First-principles data

| Compound | Space group | System | Method | Remark | Result |
|---|---|---|---|---|---|
| amorphous mixed oxide of indium, gallium and zinc in the atomic proportions 3:1:1 | - | O atom (bonded to 2 In and 2 Zn at 1.93 to 2.16 Å), defect-free, quenched sample 8 | HSE06 on r2SCAN geometries | such values missed their lab check; a learned potential made the glass | C_Q(¹⁷O) 2.36 MHz |
| surface reaction N2H4(ads) → 2 NH2(ads) on Rh(211) with CH2CHCH2 preadsorbed at a coverage of 2.8 nm⁻² | - | 1.07 nm² cell | harmonic transition-state theory on RPBE//rev-vdW-DF2 | - | log10(k1/s⁻¹), forward step, T = 200 °C 9.7; log10(k1/s⁻¹), forward step, T = 300 °C 10.3; log10(k1/s⁻¹), forward step, T = 400 °C 10.8; log10 kb (s⁻¹ per site, unit coverages) at 300 °C -2.5 |
| the gas-phase oxidative addition W(CO)5 + HF → WHF(CO)5 | - | - | CCSD(T)//ωB97X-D3(BJ) | the same calculation in ωB97M-V missed its lab check on activation energies; its basis overbinds saddles with such heavy atoms, so the barrier is probably too low | ΔH‡ (298 K, singlet path, vs. separated reactants) 60.2 kJ mol⁻¹ |
| OH/H-terminated Si(100)-(2×1) (one of each per dimer, all OH on the same side of the dimer row) | - | surface O atom (bonded to Si, and to Si of the adsorbate; level with the adsorbate-free surface's top heavy atom; one of 2 alike) beside the adsorbed product of the step O-H* + O-Si(SiCl3)Cl2* → (O)2Si(SiCl3)Cl* + HCl (earlier: Si2Cl6 binds at O-H and loses Cl as HCl; SiCl3 = trichlorosilyl), coverage 0.85 per nm² | r2SCAN on r2SCAN+rVV10 geometries | the surface is metastable, as it has a lower form; the product may have lower forms | Q_Bader of O (ground state) -1.63 e; Bader charge on O in the core-hole state, including the charge of the hole -0.95 e |
| attack by H2F3⁻(aq) on the SiON model cluster Si(OSiH3)3-NHSiH3 with rupture of the Si–N bond | - | 3 further explicit waters, etchant at 1 mol/L, associative path | ωB97M-V/SMD//B3LYP-D4 | this method missed its lab check | product complex (PC) electronic energy relative to infinitely separated reactants -116.2 kJ mol⁻¹ |
| wurtzite ZnO | - | gallium-nitrogen pair (Ga_Zn–N_O), charge 0, Cs symmetry, local vibrational mode: the 3rd highest of 4, mainly a stretch of Zn-N | PBEsol at r2SCAN's lattice | its lab check passed, but had no case like this; may lie within the host's longitudinal optical band | harmonic vibrational frequency 584 1/cm |
| amorphous In-Zn mixed oxide with a molar In-to-Zn ratio of 1:5 | - | Zn atom (bonded to 3 O and 1 H; to 3 O without the defect; 1.66 Å from the defect) at interstitial H (charge -1; as H on metal; nearest metals Zn at 1.6 Å, Zn at 1.7 Å, Zn at 2.4 Å, Zn at 2.5 Å and In at 3.1 Å) | DFT-r2SCAN | not checked against measurements; a learned potential made the glass; usually not the lowest form at this charge; without the cell's charged background, about 0.2 eV higher per unit of positive charge; with the core hole its sign may differ | initial-state chemical shift of the Zn 1s binding energy from its mean in the defect-free film 0.57 eV; initial-state ΔBE(Zn 1s) vs. the same atom without the defect -0.50 eV |
| reaction of Hf(OH)3–OHf(OH)3 (model compound for HfO2) with HF and the H3O⁺ ion that cleaves the Hf–O linkage in water | - | 3 further explicit waters, etchant at 1 mol/L, its parts already together, a path on which the metal first binds the new group | PBE0-D3(BJ)/SMD//B3LYP-D4 | this method missed its lab check; the change with temperature is unreliable; the metal has fewer neighbors than in many solids, so may react far more easily than its film; the metal may hold too few waters; ωB97M-V's barriers on metals are below measured ones; forms with a further bridge, which can be much lower, were left out | log10 of the reaction rate per bond in 1/s from the Eyring equation at 80 °C with the preassociated etchant complex at 1 M 4.5 |
| complex of Rh(CH3)Cl2 with Ga(CH3)2Cl formed when RhCl3 and Ga(CH3)3 exchange ligands in the gas phase | - | singlet | ωB97X-D3(BJ) | - | Ga–Cl distance (bond formed in the reaction) 2.18 Å; Ga-Cl Mayer bond order (bond formed by the reaction) 0.90 |
| free-standing θ-Al2O3(001) slab (C2/m) with 5 cation layers | - | indexed on a 11.8 × 2.9 × 5.6 Å cell, bare | HSE06 on r2SCAN+rVV10 geometries | not checked against measurements | surface energy σ (mean of both faces) 1.76 J m⁻²; E − E_bulk (α, corundum, R-3c) 420.1 meV per cation; abs. face-to-face vacuum-level offset 1.81 eV |
| a free-standing (001) film of 6 cation layers cut from polar orthorhombic (Pca21) Hf0.5Zr0.5O2 | - | polar axis c, Hf and Zr in alternate planes, 1×2 cell, with 2 × (OH⁻ added on the positive face and H⁺ added on the negative face), doped with 2 Sc for Hf and 1 O vacancy per 53 Å² cell, dopants in the outermost cation layer at the polarization's positive face | LDA on r2SCAN+rVV10 geometries | not checked against measurements; includes a lasting rearrangement of the host | ΔE_sol for host + bixbyite Sc2O3 → Sc-doped host + monoclinic HfO2 0.112 eV per Sc |
| substitutional N on an O site near the amorphous Al2O3/amorphous InGaZnO4 interface | - | 0.6 Å into the amorphous InGaZnO4 from interface 2 | DFT-HSE06 | one site in one model; a metastable level; the glass itself may hold the carrier; includes a wider rearrangement of the stack; an unsure charge correction; its depth differs with its charge; this method missed its lab check | Et − Ev (+5/+4), a-InGaZnO4 1.95 eV; Et − Ev (+4/+3), a-InGaZnO4 2.55 eV |
| (2×2)-O/Ru(0001), 0.25 ML in hcp hollow sites | - | band of the antisymmetric Ti-O stretch of O bonded to three Ru and Ti (mixed with the Ru-O stretch of O bonded to three Ru and Ti; symmetric Ti-N stretch of N bonded to two C and Ti; one mode per cell) at the reacting site after the step Ti(NMe2)4 → Ti(NMe2)3* + NMe2*, 1.0 nm² cell | r2SCAN+rVV10 | not checked against measurements; the product may have lower forms | integrated IR absorption intensity per cell, polarised along the surface normal 12 km/mol |
| amorphous In-Zn mixed oxide with a molar In-to-Zn ratio of 1:3 | - | O atom (bonded to 1 In and 3 Zn; 3.37 Å from the defect) at an O vacancy (charge +2; the missing O was bonded to 2 In and 1 Zn; nearest metals In at 2.4 Å, In at 2.4 Å, Zn at 2.7 Å, Zn at 3.0 Å and Zn at 3.4 Å) | DFT-r2SCAN | such values missed their lab check; a learned potential made the glass | C_Q(¹⁷O) 3.31 MHz; EFG tensor asymmetry 0.40 |
| yttrium and phosphorus co-doped HfO2, antipolar orthorhombic phase (Pbca), at 6.25% and 6.25% of cation sites, respectively | - | stress-free, one quasi-random Hf28Y2P2O64 cell | r2SCAN+rVV10 | not checked against measurements | total energy difference with respect to the polar Pca2_1 polymorph 9.5 meV per formula unit |
| amorphous In-Ga mixed oxide with a molar In-to-Ga ratio of 3:1 | - | Ga atom (bonded to 6 O; 2.46 Å from the defect) at interstitial H (charge +1; as a hydroxyl; nearest metals Ga at 2.5 Å, In at 2.5 Å, Ga at 2.7 Å, In at 2.7 Å and Ga at 3.0 Å) | DFT-r2SCAN | such values missed their lab check; a learned potential made the glass; includes a lasting rearrangement of the glass | ⁷¹Ga quadrupole coupling constant (C_Q) 17.4 MHz; EFG tensor asymmetry 0.64 |
| bare (001) surface of the monoclinic polymorph of HfO2 | - | ordered monolayer of the sulfonic acid C6H6O3S (R-SO3H → RSO3* + H*, R = phenyl, H* on a surface anion), 3.79 molecules per nm², 2 per cell | BEEF-vdW on rev-vdW-DF2 geometries | this kind of calculation missed its lab check; such changes were mostly too negative; the surface may rebuild to a lower form | surface-dipole contribution to the work function change on coating (vacuum-level step, no band bending) -1.77 eV |
| the gas-phase dissociative ionization e⁻ + Pt(vtms)(CO)2 → Pt(CO)2⁺ + SiMe3(vinyl) + 2 e⁻ | - | vtms: vinyltrimethylsilane | ωB97M-V//ωB97X-D3(BJ) | not checked against measurements; far from the other functionals | thermochemical threshold at 0 K 10.01 eV |
| aqueous Ge(OH)F2-OGe(OH)3 + HF2⁻ reaction (Ge–O cleavage, GeO2 cluster model) | - | 3 further explicit waters, etchant at 1 mol/L, associative path | ωB97M-V/SMD//B3LYP-D4 | this method missed its lab check; no saddle was found, so a constrained structure stands in for it | G(TS1) − G(separated reactants) for Ge–O formation at 25 °C 9.0 kJ mol⁻¹ |
| gas-phase ion-pair formation e⁻ + Ni(MeCp)(OH) → Ni(MeCp)⁺ + OH⁻ + e⁻ | - | - | CCSD(T)//ωB97X-D3(BJ) | not checked against measurements; a ground state's spin is unsure | thermochemical threshold at 0 K 9.12 eV |
| 3C-SiC | F-43m | P on Si's site next to a vacancy of Si, 3C polytype, charge 0, spin 3/2, about Cs symmetry, nucleus: C with 3 Si at 1.84 Å, with the most spin | DFT-HSE06 | - | ¹³C hyperfine tensor eigenvalue with the smallest absolute value 21.8 MHz; A(¹³C) principal value (second largest in magnitude) 21.8 MHz; ¹³C hyperfine principal value Azz (largest in magnitude) 80.7 MHz; part of the ¹³C hyperfine constant a_iso due to core-electron spin polarization -22.6 MHz |
| transition structure for formation of TiH2Br2 and SiH3Br via gas-phase ligand exchange of TiHBr3 with SiH4 | - | singlet path | ωB97X-D3(BJ) | - | length of the breaking Ti–Br bond 2.50 Å; Mayer bond order for the Ti-Br bond being cleaved 0.69; length of the breaking Si–H bond 1.70 Å; Mayer bond order for the Si-H bond being cleaved 0.39; length of the forming Ti–H bond 1.72 Å; Mayer bond order between the bond-forming Ti and H atoms 0.54 |
| ordered Ga0.75Al0.25P | P-43m | strontium on the gallium site (Sr_Ga), an ordered alloy | DD-RSH-CAM | a charge may not be stable; this method missed its lab check | E(+/0) - E_VBM 0.07 eV; E_CBM - E(+/0) 2.31 eV |
| hydrogen loss from adsorbed CH2CH (CH2CH* → C2H2* + H*) on the Si/Ti-terminated C54-TiSi2(131) slab with bulk axes a < b < c | - | - | rev-vdW-DF2 | not checked against measurements | ΔrE for separately adsorbed species 0.13 eV |
| HfSiO4 | I41/amd | Y on Hf's site next to interstitial H, charge -1, spin 1/2, about C1 symmetry, nucleus: O with 1 Si at 1.65 Å and 2 Hf at 2.13 to 2.20 Å, 2.11 Å from the atom with the most spin | DD-PBE0 on HSE06 geometries | this charge is never the stable one | isotropic hyperfine parameter a for ¹⁷O -33.3 MHz; A_dip(¹⁷O) (A∥ = A_iso + 2A_dip) -9.07 MHz; Voronoi atomic spin population ρ 0.050 electrons |
| amorphous Ga-Zn mixed oxide with a molar Ga-to-Zn ratio of 1:5 | - | O atom (bonded to 1 Ga and 3 Zn; 3.67 Å from the defect) at an O vacancy (charge 0; the missing O was bonded to 1 Ga and 2 Zn; nearest metals Ga at 1.5 Å, Zn at 1.5 Å, Zn at 1.8 Å, Ga at 3.1 Å and Zn at 3.2 Å) | HSE06 on r2SCAN geometries | such values missed their lab check; a learned potential made the glass; the sign means little, as η is near 1 | C_Q(¹⁷O) 2.81 MHz |
| gas-phase dissociative electron attachment e⁻ + YCl2(NHtBu) → YCl2 + NHtBu⁻ | - | - | CCSD(T)//ωB97X-D3(BJ) | not checked against measurements | thermochemical threshold at 0 K 3.38 eV |
| ordered Hf0.5Zr0.5O2 | Pc | scandium on the hafnium site (Sc_Hf), polar orthorhombic phase, Hf and Zr in alternate (001) planes, charge +1, spin 1, about C1 symmetry, nucleus: O with 1 Hf at 2.03 Å, 1 Sc at 2.14 Å and 1 Zr at 2.15 Å, 2.65 Å from the atom with the most spin | DD-PBE0 on HSE06 geometries | a lower, rearranged state exists | isotropic hyperfine parameter a for ¹⁷O -6.28 MHz; A_dip(¹⁷O) (A∥ = A_iso + 2A_dip) -4.30 MHz; ¹⁷O quadrupolar coupling constant CQ -1.29 MHz; Voronoi atomic spin population ρ 0.081 electrons |
| adsorbate-free TiN(100) | - | ordered monolayer of the sulfonic acid C8H18O3S (R-SO3H → RSO3* + ½ H2, R = octyl), 4.48 molecules per nm², 2 per cell | r2SCAN+rVV10 on rev-vdW-DF2 geometries | this kind of calculation missed its lab check; such changes were mostly too negative | Φ_coated − Φ_uncoated 0.91 eV |
| atomic P on the Si-terminated PtSi(011) surface | - | axes b < a < c, 1.3 P atoms/nm², most stable site | rev-vdW-DF2 | - | lowest of the three vibrational frequencies of P (host atoms fixed) 119 1/cm; intermediate frequency among the three frozen-host vibrational modes of the phosphorus atom 215 1/cm; P local vibrational mode (LVM) frequency, highest of three, host frozen 325 1/cm |
| a single Al adatom on Cu(110) under 3% of biaxial tension | - | - | transition-state theory on RPBE with r2SCAN+rVV10's prefactor | not checked against measurements; the adatom is metastable, as it's lower once it enters or rearranges the surface; the prefactor is assumed, and may be tenfold off; only a scale, as the barrier is under 3 kT | Γex per path for adatom exchange with a surface atom at 400 °C 2.5e+11 s⁻¹ |
| amorphous mixed oxide of indium, gallium and zinc in the atomic proportions 2:3:1 | - | O atom (bonded to 1 In, 1 Ga and 1 Zn at 1.91 to 2.13 Å), defect-free, quenched sample 3 | DFT-r2SCAN | such values missed their lab check; a learned potential made the glass | C_Q(¹⁷O) 4.18 MHz; EFG tensor asymmetry 0.27 |